Computed values

r²SCAN run on FeZn (space group P4/mmm, no. 123), (001) facet finished: γ_surf = 1.96 J/m^2
r²SCAN run on CoSnGe (space group P21) finished: ρ = 6.66 g/cc, signed distance to the hull of all other phases (positive above) = 90 meV atom⁻¹, cohesion energy = 3.94 eV/atom, DOS at E_F = 0.14 per eV per atom
r2SCAN+U run on ZnFeInO4 (space group P21/m, no. 11) finished: ρ = 5.99 g/cc
r²SCAN run on VCrAl (space group I4mm, no. 107), (105) facet (remark: may be polar) finished: γ_surf = 2.40 J/m^2
r²SCAN run on In7Si2 (space group P-3m1, no. 164) finished: total magnetic moment per atom = 0.00 μB per atom
r²SCAN run on Sc7Ta2Al7 (space group Fmm2, no. 42) finished: total magnetic moment per atom = 0.00 μB per atom
r2SCAN+U run on Mn5SiO12 (space group Cmmm) finished: incompressibility = 261 GPa
r²SCAN run on Ti4N (space group Cmmm, no. 65), (110) facet finished: γ_surf = 2.19 J/m^2
r²SCAN run on HfFe9Ge4Si2Bi (space group R3m, no. 160) finished: total magnetic moment per atom = 0.47 μB per atom
HSE06+D3 run on Ti8OsCu2Te (space group Pmmm, no. 47) finished: total magnetic moment per atom = 0.00 μB per atom
r2SCAN+rVV10 run on MnZrSe3 (space group P21/m, no. 11) finished: calculated E_g^dir = 0.57 eV
r²SCAN run on BaW2O7 (space group C2/c, no. 15) finished: formation energy = -2.62 eV/atom